Calculated properties

We ran PBE0-D3(BJ)/SMD//B3LYP-D4 with no outer waters on the aqueous conversion of [Zr(NO3)(OH)3(H2O)2] (distorted octahedral, singlet, ligand bound by 1 O) to [Zr(NO3)(OH)3(H2O)3] (capped octahedral, singlet, ligand bound by 1 O) (balanced by liquid water; ligand, in any protonation state: nitrate) (remark: not checked against measurements) and found that its standard Gibbs free energy change at 25 °C is 30.7 kJ/mol.

We ran PBEsol on r2SCAN+rVV10 geometries on a substrate-free Hf₀.₅Zr₀.₅O₂ film with a thickness of 5 cation layers, cut parallel to the (111) plane of the polar Pca21 crystal (polar axis [001], Hf planes alternating with Zr planes, O → 2 Cl substitution at a coverage of 1 per 45 Å² on each surface) (remark: not checked against measurements; includes the effect of the field from its faces' net charge; it may have no barrier to the lower form; only metastable) and found that its surface excess energy per unit area, averaged over the top and bottom surfaces and referenced to the crystal and free HCl and H₂O at 0 K is 0.759 J/m^2, its total energy referenced to the monoclinic (P21/c) bulk crystal and isolated HCl and H₂O at T = 0 K is 270.3 meV per cation and its substitution energy per O replaced with 2 Cl, relative to the clean slab, with HCl as reactant and H₂O as by-product (negative if exothermic) is -1.674 eV.

When the initial uptake of SiCl4 with no inhibitor on Cl-terminated Si(100)-(2×1) (one Cl per dimer atom) vs. a-SiO₂ (4.1 OH/nm²) (partial pressure of the precursor: 10 Pa) is calculated with transition-state theory on HSE06-D3(BJ)//r2SCAN+rVV10 (no better than guessing on published processes) (remark: r2SCAN+rVV10 missed its lab check on sticking probabilities; first steps on ideal surfaces, not a film's selectivity; one patch of a glass that a learned potential made; the limits are for a further step that takes 1 s or no time; the reference surface relaxed to a lower form; the slab has a lower form; this approach missed its lab check on selectivity), the lower bound on log10 of the ratio of the uptake rate on Cl-terminated Si to that on SiO₂ at 500 °C is -20.3, the lower bound on log10 of the ratio of the uptake rate on Cl-terminated Si to that on SiO₂ at 600 °C is -19.4, the upper-bound log10 relative uptake rate on Cl-passivated Si with respect to SiO₂ at 500 °C is -18.3 and the upper-bound log10 relative uptake rate on Cl-passivated Si with respect to SiO₂ at 600 °C is -16.1.

When a Zn atom (bonded to 3 O; 2.54 Å from the defect) at interstitial H (charge -1; as a hydroxyl; nearest metals Zn at 2.4 Å, In at 2.5 Å, Zn at 2.5 Å, Zn at 2.9 Å and Ga at 3.1 Å) in amorphous InGaZnO4 of low density (4.75 g/cm³) is calculated with DFT-r2SCAN (remark: not checked against measurements; a learned potential made the glass; metals trap two of the electrons, and in HSE06 such forms are almost never as stable as charge +1; without the cell's charged background, about 0.2 eV higher per unit of positive charge; with the core hole its sign may differ), the ΔEB(Zn 1s, initial state) with respect to the pristine-film Zn average is 1.08 eV and the Zn 1s binding energy shift in the initial-state approximation, relative to the same atom without the defect is 0.50 eV.

We ran DFT-r2SCAN on Al (fcc) sigma-3 (112)[11̄0] symmetric tilt grain boundary containing Cu (most energetically favourable site, 1 impurity atom per 0.78 nm²) and found that its d_min(Cu-Al) at the Cu solute is 2.61 Å, its Bader charge of the Cu solute is -1.21 e and its Voronoi volume of the Cu solute is 14.6 Å3.

When the reaction Ru(chd)(CO)3 → Ru(chd)(CO)2* + CO (Ru(chd)(CO)3 = tricarbonyl(1,3-cyclohexadiene)ruthenium) at a full inhibitor layer of acetylacetone (enol) (bound by Hacac + NH2* → C5H7O2* + NH3; 3.4 per nm²), less one molecule per cell, on a-Si₃N₄ with 4.3 NH₂/nm² and 4.3 NH/nm² (supercell area 1.16 nm², p_gas = 10 Pa) is calculated with transition-state theory on rev-vdW-DF2//r2SCAN+rVV10 (remark: not checked against measurements; a lower path may exist; from a constrained structure, not a true saddle; its edge-sharing tetrahedra may be unusually reactive; one patch of a glass that a learned potential made; the slab has a lower form; with estimated vibrations), the log10 of the rate constant from the adsorbed state in s⁻¹ at 250 °C is -10.1.

When gaseous InMe(OPh) (name: methyl(phenoxo)indium) is calculated with ωB97M-V//ωB97X-D3(BJ) (remark: not checked against measurements), the adiabatic ionisation energy is 6.64 eV.

When P substituting for Sc at the coincidence interface of Al₃Sc(111) with Ti-terminated TiN(111) (area per solute 0.87 nm², supercell with 1:4 surface cells, rotation angle 0°, in-plane strains in TiN of -3.4% and -3.4%) is calculated with DFT-PBEsol (remark: the same calculation in r2SCAN missed its lab check; an idealized interface, with no sites tried inside the TiN; the conductor would break within itself first), the change in Griffith work of interfacial separation per solute atom (Rice-Wang, negative if embrittling), solute on the Al₃Sc fracture surface is 1.02 eV.